We ran hybrid DFT (HSE06) on W9Mo2Si16 (P1) (close pair) (remark: doubtful: it includes the strain energy of another functional's geometry) and found that its pair interaction energy (negative = attractive) is -2.206 eV.
When a neutral tin monovacancy (site 1 of 3) in Au1 Ba2 Pd3 Sn4 (P-4m2, #115) (30-atom cell, μi = μi(pure element)) is calculated with r²SCAN+D3(BJ), the defect formation enthalpy ΔHf is 1.99 eV.
When Ge1 Ni4 S8 Sn1 (F-43m, #216) is calculated with DFT (r2SCAN), the mean atomic volume is 17.4 Å³/atom.
We ran PET-OMAD-S (machine-learned potential) on Ga3 Zr5 (I4/mcm, #140) and found that its bulk modulus K is 103 GPa.
When C1 Sc1 Se1 Y1 (P-3m1, #164) is calculated with hybrid DFT (HSE06), the electronic density of states near the Fermi level (within about 0.4 eV) is 0.023 states/eV per atom.
We ran hybrid DFT (HSE06) on a Br4 Ca1 Rb2(100) slab (C2/m, #12) (12.2-Å-thick slab) and found that its calculated lowest direct bandgap is 5.234 eV.
We ran DFT (r2SCAN) on CsVN2 (Fd-3m) and found that its lattice parameter a is 8.317 Å.
We ran PET-MAD-S 1.6 (machine-learned potential) on Ga1 Mg1 Zn1 (C2/m, #12) (remark: without LO-TO splitting) and found that its ω_max(Γ) is 233 1/cm.
When tellurium incorporated on the chlorine sublattice in ordered LiCl0.5Br0.5 (I-42d, #122) (1 in every 8 substituted) is calculated with MS-PBEl, the total magnetic moment per cell is 1 μB and the largest local spin magnetic moment μ_spin is 0.439 μB.
We ran hybrid DFT (HSE06) on In2 Ir1 Mg4 Pd1 (P-6m2, #187) and found that its calculated band gap is 0.00 eV.
When Bi1 In1 Sn1 (F-43m, #216) is calculated with PET-OMat-S (machine-learned potential), the speed of sound (longitudinal, polycrystalline) is 2.765 km/s, the polycrystalline transverse sound velocity is 1.167 km/s and the Debye temperature from elastic wave velocities is 120.2 K.
When Ga substituting for Sn in TlSnCl3 (R-3) (1 in 6) is calculated with rVV10, the calculated largest Eg near the Fermi energy is 1.619 eV and the calculated E_LUMO − E_HOMO is 0.226 eV.